Simulation summary

Calculations on the reaction O-Co(iPr-amd)* + NH3 → O-Co(NH2)* + HiPr-amd (co-reactant's ligand exchange; following O-H* + Co(iPr-amd)2 → O-Co(iPr-amd)* + HiPr-amd; the grafted Co is bonded to one O and one OH of the surface; iPr-amd = N,N'-diisopropylacetamidinato) on α-cristobalite SiO2(101) with 4.9 single silanols per nm² (1.63 nm² cell) with RPBE//r2SCAN+rVV10 (remark: not checked against measurements; the reference surface isn't in its lowest form; the reference surface relaxed to a lower form) yield an adsorption energy of the reactant before it reacts (negative values mean binding) of -0.51 eV, an E(separated products) − E(separated reactants) of 0.13 eV, a reaction energy at the most stable site found, from separated reactants to separated products of 0.11 eV, an E_rxn with the gaseous product still adsorbed, relative to the separated reactants of -0.05 eV and a desorption energy E_des (gaseous product) of 0.18 eV.

Calculations on the point defect Ruᵢ in rhombohedral bismuth telluride with r2SCAN+rVV10 with HSE06 band edges (remark: a lower state may be missing; spin-orbit coupling matters here, and is left out; less sure for a partly filled d or f shell; a charge may not be stable; this method missed its lab check) yield a (2+/3+) thermodynamic transition level above the valence band edge of 0.00 eV, a (2+/3+) thermodynamic transition level below the conduction band edge of 0.84 eV, a (+/2+) thermodynamic transition level above the valence band edge of 0.55 eV, a (+/2+) thermodynamic transition level below the conduction band edge of 0.30 eV, a (0/+) thermodynamic transition level above the valence band edge of 0.69 eV and a (0/+) thermodynamic transition level below the conduction band edge of 0.15 eV.

With DFT-r2SCAN, we obtain for an O atom (bonded to 2 In and 1 Ga; 2.90 Å from the defect) at an O vacancy (charge 0; the missing O was bonded to 2 In and 2 Ga; nearest metals In at 2.0 Å, Ga at 2.0 Å, Ga at 2.4 Å, In at 2.9 Å and In at 3.4 Å) in amorphous In-Ga oxide (In:Ga = 1:1) (remark: such values missed their lab check; a learned potential made the glass; the sign means little, as η is near 1) an oxygen-17 quadrupolar coupling C_Q of 5.24 MHz and an EFG asymmetry parameter η of 0.90.

With DD-r2SCAN, we obtain for the Pt_Si–Cᵢ pair in diamond cubic silicon (M_tot = 0 μ_B at q = 0, M_tot = 1 μ_B at q = -1, metastable state at q = -1) (remark: the same atoms are lower as another defect; the spin is unsure; such values missed their lab check) a vertical optical emission energy, conduction band to defect, charge 0 before capture of 0.39 eV, a vertical optical ionization energy, electron to the conduction band, initial charge state -1 of 0.51 eV, a vertical transition energy for radiative hole capture, initial charge state -1 of 0.64 eV and a vertical photoionization energy for hole emission from charge state 0 of 0.76 eV.

With ωB97M-V/SMD//B3LYP-D4, we obtain for the second intermediate in the aqueous cleavage of the Sc-O bond of ScF2(H2O)-OSc(OH)2(H2O) (a cluster model of Sc2O3) by HF2⁻ (3 further explicit waters, etchant at 1 mol/L, a path on which the metal first binds the new group; at this point: with the bond whole and a new group other than water on the metal) a WBI(Sc–O_leaving) of 0.38, a q_IAO(central Sc) of 1.40 e and an IAO atomic charge on the departing O atom of -0.87 e.

With DD-PBE0 on HSE06 geometries, we obtain for the point defect Co_Ti in anatase (titanium dioxide) (charge +1, spin 1, about Cs symmetry, nucleus: Ti with 6 O at 1.94 to 2.00 Å, 3.01 Å from the atom with the most spin) (remark: a lower, rearranged state exists) a Voronoi atomic spin population ρ of 0.002 electrons.

Calculations on the ligand transfer F* + Si(CH3)4 → CH3* + SiF(CH3)3, which hands CH3 to a top Y atom (originally bonded to 3 O and 3 F) on fluorinated bixbyite Y2O3(111), with 3.1 F per nm² (1.94 nm² cell) with ωB97M-V//r2SCAN+rVV10 (remark: not checked against measurements; the reagent may bind far more strongly at the surface's O) yield a ΔE_ads before reaction (negative if bound) of -0.50 eV.

With HSE06 on r2SCAN geometries, we obtain for an O atom (bonded to 4 In; 4.00 Å from the defect) at interstitial H (charge +1; as a hydroxyl; nearest metals In at 2.4 Å, In at 2.4 Å, In at 3.0 Å, Ga at 3.1 Å and Ga at 3.1 Å) in amorphous oxide of In and Ga in the atomic ratio 2:1 (remark: such values missed their lab check; a learned potential made the glass) an oxygen-17 quadrupolar coupling C_Q of 3.53 MHz.

Calculations on an O atom (bonded to 2 Ga and 1 Zn; 2.92 Å from the defect) at an O vacancy holding one H (charge +1; as H on metal; the missing O was bonded to 3 Ga; nearest metals Ga at 1.6 Å, Ga at 2.2 Å, Ga at 2.7 Å, Zn at 3.2 Å and Ga at 3.5 Å) in amorphous Ga-Zn oxide (Ga:Zn = 2:1) with DFT-r2SCAN (remark: not checked against measurements; a learned potential made the glass; without the cell's charged background, about 0.2 eV higher per unit of positive charge; with the core hole its sign may differ) yield a ΔEB(O 1s, initial state) with respect to the pristine-film O average of 0.03 eV and an O 1s BE shift (initial state only, same atom, defective minus pristine) of -0.07 eV.

With B3LYP-D4/C-PCM, we obtain for the second intermediate in the aqueous cleavage of the Ge-O bond of Ge(OH)3-OSiH3 (a cluster model of SiGe's oxide) by H3PO4 (4 further explicit waters, etchant at 1 mol/L, associative path; at this point: adduct) a Ge–O distance to the leaving group of 2.193 Å.

With DFT-r2SCAN, we obtain for an In atom (bonded to 5 O; 3.76 Å from the defect) at an O vacancy holding one H (charge -1; as H on metal; the missing O was bonded to 3 In and 1 Ga; nearest metals Ga at 1.8 Å, In at 2.2 Å, In at 2.4 Å, In at 2.7 Å and Ga at 2.8 Å) in amorphous oxide of In and Ga in the atomic ratio 1:2 (remark: not checked against measurements; a learned potential made the glass; metals trap two of the electrons, and in HSE06 such forms are almost never as stable as charge +1; includes a lasting rearrangement of the glass; without the cell's charged background, about 0.2 eV higher per unit of positive charge; with the core hole its sign may differ) a ΔEB(In 1s, initial state) with respect to the pristine-film In average of 0.30 eV and an In 1s BE shift (initial state only, same atom, defective minus pristine) of 0.15 eV.

With PBEsol ΔSCF on r2SCAN+rVV10 geometries, we obtain for a C atom (bonded to H, C and S; one of 2 alike) of intact adsorbed thiophene on clean (1̄11) face of HfO₂ in the monoclinic phase (surface coverage 0.76 nm⁻²) (remark: its lab check passed, but had no case like this) a C 1s binding energy (referenced to the vacuum level of the adsorbate-free surface, calibrated to one measured line) of 290.41 eV.

With RPBE on r2SCAN geometries, we obtain for Hf on Ta's site in amorphous TaB2 (mean over sites) (remark: not checked against measurements; a learned potential made the glass) a site-substitution energy against elemental bulk Hf and Ta of -0.45 eV.

Calculations on rock salt AlN with Sr on 8.33% of the cation sites and Zr on 8.33% of the cation sites (stress-free, one quasi-random Al40Sr4Zr4N48 cell) with HSE06 on r2SCAN+rVV10 geometries (remark: not checked against measurements) yield a ΔEv relative to wurtzite (anion alignment) of 0.02 eV and a conduction band minimum relative to that of the wurtzite phase, anion-aligned of -0.05 eV.

Calculations on the reaction Ta-N + H2 → Ta-H + H-N of one molecule with one Ta-N bond in Ta₃N₅ glass (at one 2.01 Å bond picked as typical, with the attacked Ta bonded to 6 N, and the leaving N to 4 Ta at angles of 87°, 94° and 152° to the bond, with the molecule beside it, before it reacts) with r2SCAN+rVV10 (remark: a learned potential made the glass) yield a distance between the attacked Ta and the leaving N of 2.00 Å, an interatomic distance from the attacked Ta center to the attacking H of the reacting molecule of 3.58 Å, an interatomic distance between the reacting molecule's attacking H and the migrating H of 0.75 Å and a r(leaving N···transferred H) of 3.33 Å.

Calculations on RuO2 (P42/mnm) (rutile-type structure, in tension along [001], other stresses relaxed) with DFT-r2SCAN (remark: past the first instability in r2SCAN) yield an ε_trans (⊥ load, ⊥ [100]) at ε_axial = +15% of -3.5 %, an ε_trans (⊥ load, ⊥ [100]) at ε_axial = +17.5% of -3.8 %, an ε_trans (⊥ load, ⊥ [100]) at ε_axial = +20% of -4.1 %, an ε_trans (⊥ load, ⊥ [100]) at ε_axial = +21.2% of -4.2 %, an ε_trans (⊥ load, ⊥ [100]) at ε_axial = +22.5% of -4.3 % and an ε_trans (⊥ load, ⊥ [100]) at ε_axial = +23.8% of -4.4 %.

Calculations on an O atom (bonded to 2 In and 2 Zn; 2.83 Å from the defect) at interstitial H (charge -1; as H on metal; nearest metals Zn at 1.7 Å, Zn at 1.8 Å, Zn at 2.9 Å, Zn at 2.9 Å and In at 3.1 Å) in non-crystalline In–Ga–Zn oxide with [In]:[Ga]:[Zn] = 5:1:6 with LAK on r2SCAN geometries (remark: such values missed their lab check; a learned potential made the glass; usually not the lowest form at this charge) yield an oxygen-17 quadrupolar coupling C_Q of -3.53 MHz.

With LAK ΔSCF on r2SCAN geometries, we obtain for an O atom (neighbours Zn at 1.88 Å (which has 3 O), Ga at 1.94 Å (4 O), Zn at 2.04 Å (4 O), Zn at 2.22 Å (4 O); 2.75 Å from the defect) at an O vacancy (charge +2; the missing O was bonded to 4 Zn; nearest metals Zn at 2.1 Å, Zn at 2.6 Å, Zn at 2.8 Å, Zn at 2.9 Å and Ga at 3.5 Å) in non-crystalline In–Ga–Zn oxide with [In]:[Ga]:[Zn] = 1:3:6 (remark: not checked against measurements; a learned potential made the glass; without the cell's charged background, about 0.2 eV higher per unit of positive charge) an O 1s core-level shift (CLS) from the mean O binding energy in the pristine film of 0.90 eV.

With LAK on r2SCAN geometries, we obtain for an O atom (bonded to 4 Zn; 2.80 Å from the defect) at an O vacancy (charge 0; the missing O was bonded to 1 In and 2 Zn; nearest metals Zn at 1.2 Å, In at 1.8 Å, Zn at 2.5 Å, Zn at 3.3 Å and Zn at 3.3 Å) in amorphous In-Ga-Zn oxide (In:Ga:Zn = 2:1:3) (remark: such values missed their lab check; a learned potential made the glass) an oxygen-17 quadrupolar coupling C_Q of 1.41 MHz.

Calculations on cation–anion co-doped tetragonal Hf₀.₅Zr₀.₅O₂ (P42/nmc) with La on 3.12% of cation sites and H on 1.56% of anion sites (cell and ions relaxed to zero stress, single Zr₁₆Hf₁₅LaO₆₃H SQS cell) with DFT-HSE06 (remark: not checked against measurements) yield an orientationally averaged ε∞ of 4.59.

With transition-state theory with Eckart tunneling on ωB97M-V//ωB97X-D3(BJ), we obtain for the gas-phase abstraction Ru(dmbd)(CO)3 + Br → Ru(CH3C(CH2)C(CH2)CH2)(CO)3 + HBr (dmbd: 2,3-dimethylbutadiene) (remark: not checked against measurements) a log₁₀ reaction probability per collision (100 °C, high-pressure limit) of -7.1, a log₁₀ reaction probability per collision (200 °C, high-pressure limit) of -6.3, a log₁₀ reaction probability per collision (300 °C, high-pressure limit) of -5.7 and a log₁₀ reaction probability per collision (400 °C, high-pressure limit) of -5.2.

With PBEsol at r2SCAN's lattice, we obtain for the V_O–Hᵢ pair in cubic scandia (Ia3̄, cubic) (charge +1, C1 symmetry, local vibrational mode: the 2nd highest of 3) (remark: the H fills the vacancy) a harmonic wavenumber ν̃ of 911 1/cm.

With DFT-HSE06, we obtain for interstitial Co in HfSiO4 (I41/amd) (with the pure elements as reservoirs) (remark: a lower state may be missing; a hybrid suits this metal reservoir poorly; not checked against measurements) a formation energy ΔEf with the Fermi level at the center of the bandgap of 2.54 eV, a q minimizing the formation energy E_f(q) at EF = Eg/2 above the VBM of 1 e, a formation energy E_f of the defect with charge +3 for a Fermi level at the top of the valence band of -5.33 eV, a formation energy E_f of the defect with charge +2 for a Fermi level at the top of the valence band of -4.22 eV, a formation energy E_f of the defect with charge +1 for a Fermi level at the top of the valence band of -1.08 eV and a formation energy E_f of the defect with charge 0 for a Fermi level at the top of the valence band of 4.58 eV.

With rev-vdW-DF2, we obtain for the reaction SiH3Cl* → SiH3* + Cl* on Ni-terminated δ-Ni2Si(100) (axes b < a < c) precovered with 13.4 Si per nm² (1.05 nm² cell) (remark: this method missed its lab check on clean surfaces' barriers; it binds differently on the clean surface) a transition-state destabilization relative to the clean surface, both energies referenced to the gas (positive = less stable) of 1.40 eV.